Computed values

monoclinic KCdVCl6 [Cc]; r²SCAN+U+rVV10; electric field gradient Vzz at V 7.20 ×10²¹ V/m²; η of the EFG at V 0.49; magnitude of the V quadrupole coupling constant 9.05 MHz; position of the highest-frequency peak in the vanadium NQR spectrum 1.89 MHz
orthorhombic Mg5NiAg6 [Immm]; DFT-r2SCAN; electric field gradient Vzz at Ni -0.44 ×10²¹ V/m²; η of the EFG at Ni 0.36; magnitude of the Ni quadrupole coupling constant 1.71 MHz; position of the highest-frequency peak in the nickel NQR spectrum 0.874 MHz
La2Pt2GeAs [P-6m2]; DFT-r2SCAN; electric field gradient Vzz at La -3.41 ×10²¹ V/m²; η of the EFG at La 0.00; magnitude of the La quadrupole coupling constant 17.0 MHz; position of the highest-frequency peak in the lanthanum NQR spectrum 3.64 MHz; electric field gradient Vzz at As -14.0 ×10²¹ V/m²; η of the EFG at As 0.00
tetragonal Cs2SbCl6 [I41/amd]; r²SCAN+rVV10; electric field gradient Vzz at Cs -2.09 ×10²¹ V/m²; η of the EFG at Cs 0.20; magnitude of the Cs quadrupole coupling constant 0.173 MHz; position of the highest-frequency peak in the cesium NQR spectrum 0.037 MHz